crystal & symmetry & system & theory & remark & result & measured \\
\hline
ordered PbSi0.5Ge1.5 & P3m1 & +3% biaxial strain in the (0001) plane & DFT (PBE) & - & cell volume per atom 30.5 Å3/atom & - \\
ordered Zr0.5Ti0.5Si2 & C2/m & +1% biaxial strain in the (010) plane & PET-MAD-S 1.6 (machine-learned potential) & - & elastic strain energy 2.104 meV/atom; mean in-plane normal stress in the tension-positive convention 2.151 GPa & - \\
ordered AlP0.25As0.75 & Amm2 & -1.6% biaxial strain in the (001) plane & GFN1-xTB (tight binding) & - & elastic strain energy 3.077 meV/atom; mean in-plane normal stress in the tension-positive convention -1.462 GPa & - \\
TiRuO4 & Cmmm & +3% biaxial strain in the (100) plane, other dimensions held & DFT (PBE) & - & average distance from each atom to its closest neighbor 2.002 Å; smallest first-neighbour distance of oxygen 1.978 Å; longest O bond length in the first coordination shell 2.096 Å & - \\
A15 Mo3Si & - & - & BLYP & - & density of electronic states g(E) within roughly 0.2 eV on either side of the Fermi level 0.463 states/eV per atom & - \\
ordered Ge0.75Si0.25 & P-4m2 & -1% uniaxial strain along [001] & PET-OMat-S (machine-learned potential) & - & cell volume per atom 22.7 Å3/atom & - \\
BaSnZr2O6 & Pmm2 & - & DFT-LDA & - & calculated band gap 2.67 eV & - \\
ordered MoSSe0.5Te0.5 & P3m1 & -1.5% biaxial strain in the (0001) plane & DFT-LDA & - & calculated E_g (direct) 1.162 eV & - \\
SrVAs2 & I4/mmm & - & DFT (PBEsol) & doubtful & density of electronic states g(E) within roughly 0.2 eV on either side of the Fermi level 0.616 states/eV per atom & - \\
WN & P6_3mc & started as P63mc & r2SCAN meta-GGA & - & calculated band gap 0.00 eV & - \\
GeZr2TiO8 & C2/m & - & DFT (PBE) & - & hole conductivity effective mass (directional harmonic mean) 1.852 m0 & - \\
hawleyite (CdS) & - & - & PBE+D3 & - & calculated band gap 1.08 eV & band gap 2.42 eV (sphalerite, 298 K) \\
SiO2 & C2 & - & DFT (PBE) & - & smallest first-neighbour distance of silicon 1.616 Å; longest Si bond length in the first coordination shell 1.651 Å & - \\
nickeline (NiAs) & P6_3/mmc & +2% biaxial strain in the (10-10) plane & DFT (PBEsol) & without LO-TO splitting & highest Γ-point phonon frequency 270 cm-1 & - \\
PbBeS2 & P3m1 & - & mBJ & - & calculated E_g (direct) 1.608 eV & - \\
ordered Cs2Sn0.5Ge0.5Br6 & R-3m & - & DFT (PBEsol) & - & average electron effective mass 0.37 m0 & - \\